Computed values

Ba<sub>3</sub>Sr<sub>3</sub>Mg<sub>3</sub>ZnHg<sub>2</sub>N<sub>3</sub> (Pmmm)
functional: DFT (PBEsol)
enthalpy of formation: -0.44 eV per atom

orthorhombic CsPbCl3 (Pnma)
functional: r2SCAN+D3(BJ)
remark: doubtful: it includes the strain energy of another functional's geometry
enthalpy of formation: -1.82 eV per atom

Sc-Ti-Ni compound ScTiNi (Pnma)
functional: DFT (r2SCAN)
enthalpy of formation: -0.37 eV per atom

Ca2CdI6 (P-31m), sheet, 1 layer
functional: DFT-LDA
remark: doubtful: it includes the strain energy of another functional's geometry
enthalpy of formation: -1.66 eV per atom

Cs<sub>6</sub>P<sub>2</sub>Se<sub>5</sub>S (Cm)
functional: hybrid DFT (HSE06)
enthalpy of formation: -0.98 eV per atom

Y5InSe4 (I4/m)
functional: hybrid DFT (HSE06)
remark: doubtful: it includes the strain energy of another functional's geometry
enthalpy of formation: -1.72 eV per atom

Ti-Cu-Ni compound TiCu<sub>2</sub>Ni<sub>3</sub> (Imm2)
functional: hybrid DFT (HSE06)
enthalpy of formation: -0.02 eV per atom

Zr<sub>3</sub>PtRhPdAlIn<sub>2</sub> (Pm)
functional: MS-B86bl
enthalpy of formation: -0.86 eV per atom

MoSeTe (Imm2)
functional: r2SCAN+rVV10
enthalpy of formation: -0.52 eV per atom

YZn2O6 (P-31m)
functional: r2SCAN-L
remark: doubtful: it includes the strain energy of another functional's geometry
enthalpy of formation: -1.15 eV per atom

Hf-Zr-Al compound Hf<sub>2</sub>Zr<sub>3</sub>Al (Amm2)
functional: DFT (r2SCAN)
enthalpy of formation: -0.14 eV per atom

Al2SnSe (I-42d)
functional: DFT (PBEsol)
enthalpy of formation: -0.20 eV per atom